Calculated properties

Formula, Symmetry, Theory, Conduction-band effective mass [m0]
NaVO(PO4), P21/c, r²SCAN+U, 2.90
CaMg2Ga2N4, Cm, r2SCAN, 0.23
RhGeTe, Pbca, r2SCAN, 0.54
LiAmCl4, I41/a, r2SCAN, 20.00
AlS, C2/m, r²SCAN+rVV10, 0.61
MgZn2O3, Immm, r2SCAN, 0.27
C30H8F10N4, P-1, r²SCAN+rVV10, 4.30
C5H5BF3NO, P-1, r²SCAN+rVV10, 4.00
K2Zn3SnP4, Cm, r2SCAN, 0.18
Eu5(BO3)3Cl, C2221, r2SCAN, 0.73
Zn3MnO4, I-42m, r²SCAN+U, 0.22
C7H6N2O8, C2, r²SCAN+rVV10, 6.40